the gas-phase reaction Zn(NEt2)2 + NH3 → Zn(NH2)(NEt2) + HNEt2 by r²SCAN-D4//PBE0-D3(BJ) (remark: not checked against measurements; the saddle lies below the separated products; the barrier from the reactants' complex may be much higher) -> activation enthalpy at 298 K (one step, from separated reactants) -1.0 kJ/mol
[Pd(NH3)(OH)(H2O)2]⁺ cation in water, SP-4 geometry, singlet spin state by B3LYP-D4/C-PCM with no outer waters -> bond length from Pd to ammonia 2.026 Å, bond length from Pd to hydroxide 1.961 Å, shortest bond length from Pd to water 2.106 Å, longest bond length from Pd to water 2.111 Å
bare Ru(0001) vs. methylated amorphous SiO2 standing in for SiOCH, σ(Si-CH3) = 2.8 nm⁻², σ(OH) = 1.4 nm⁻², initial uptake of bis(ethylcyclopentadienyl)ruthenium after the inhibitor hexafluoroacetylacetone (enol) (100 Pa; a full layer wherever it stays), p_precursor = 10 Pa by transition-state theory on rev-vdW-DF2//r²SCAN+rVV10 (no better than guessing on published processes) (remark: this method missed its lab check on sticking probabilities; first steps on ideal surfaces, not a film's selectivity; one patch of a glass that a learned potential made; the limits are for a further step that takes 1 s or no time; the slab may have a lower form; this approach missed its lab check on selectivity; uptake on Ru(0001) is rough; uptake on SiOCH may be too high) -> lower limit of log10 of the uptake rate on Ru(0001) over that on SiOCH (150 °C) 11.1, upper limit of log10 of the uptake rate on Ru(0001) over that on SiOCH (150 °C) 14.1
bare Cu(111) slab, C6H6 adsorbed, 0.88 nm² surface unit cell by rev-vdW-DF2//r²SCAN+rVV10 (remark: this method missed its lab check on desorption) -> molecular adsorption energy (negative if bound) -0.54 eV
gas-phase reaction Ir(EtCp)(chd) → Ir(chd) + EtCp, chd: 1,3-cyclohexadiene by ωB97M(2)//PBE0-D3(BJ) (remark: not checked against measurements) -> bond dissociation enthalpy at 298 K 560.1 kJ/mol
6-cation-layer free-standing (100) slab of NaCl-type AlN (Fm-3m), clean surface by r²SCAN+rVV10 (remark: not checked against measurements) -> mean bond length of N bound to 5 cations (at the surface) 2.02 Å, mean Bader charge of N bound to 5 cations (at the surface) -2.43 e
Mo(NH3)(CO)* dissociation to Mo(CO)* + NH3* on β-Mo2N(001) (Mo/N termination) by rev-vdW-DF2 (remark: this method puts whole depositions too far uphill; the program warned about an electronic state) -> reaction energy (each species adsorbed separately) 0.18 eV
gaseous RuCpCl(CO), name: carbonylchloro(cyclopentadienyl)ruthenium by binary-encounter-Bethe (BEB) theory on Hartree-Fock orbitals with an ωB97M-V threshold (remark: not checked against measurements; Hartree-Fock's electronic state may differ from DFT's) -> electron-impact ionization rate coefficient (Maxwellian electrons, kT = 2 eV) 6.6e-16 m³/s, electron-impact ionization rate coefficient (Maxwellian electrons, kT = 3 eV) 4.7e-15 m³/s, electron-impact ionization rate coefficient (Maxwellian electrons, kT = 5 eV) 2.8e-14 m³/s, electron-impact ionization rate coefficient (Maxwellian electrons, kT = 10 eV) 1.4e-13 m³/s
W(110) (clean surface), surface W atom (bonded to 10 W, and to F of the adsorbate; level with the adsorbate-free surface's top heavy atom; one of 2 alike) beside reacted hexafluorobutadiene (split into 3 × F (on W) and C4F3 (on W)), adsorbate coverage of 0.88 per nm² by r²SCAN ΔSCF on r²SCAN+rVV10 geometries (remark: its lab check passed, but had no case like this; other products may be lower) -> core-level W 4f7/2 binding energy (from the Fermi level, calibrated to one measured line) 31.34 eV, core-level W 4f7/2 binding-energy shift (relative to the substrate's own line) -0.05 eV, initial-state part of the W 4f7/2 shift (relative to the substrate's own line) 0.12 eV, final-state (screening) part of the W 4f7/2 shift (relative to the substrate's own line) -0.17 eV
NbH* → Nb* + H* on Si-terminated NbSi2(10-12) by rev-vdW-DF2 (remark: this method puts whole depositions too far uphill; the surface itself rearranges) -> reaction energy (each species adsorbed separately) -0.08 eV
Ir in Fm-3m, cubic, free-standing 1.16 nm thick (100) film, 6 atomic planes, ordered array of 6.7 N adatoms per nm² on the upper surface by r2SCAN (remark: the adsorbed layer is unstable against desorbing as molecules) -> density of states at the Fermi level (per atom of the conductor) 1.14 states/(eV atom)
gas-phase reaction Hf(CH3)2Cp2 + SiH3NHSiH3 → Hf(N(SiH3)2)(CH3)2Cp + CpH, second reactant: a molecular model of an imide bridge; surface modeled: silicon nitride by r²SCAN-D4//ωB97X-D3(BJ) (remark: not checked against measurements) -> activation enthalpy at 298 K (from separated reactants, singlet path) 110.6 kJ/mol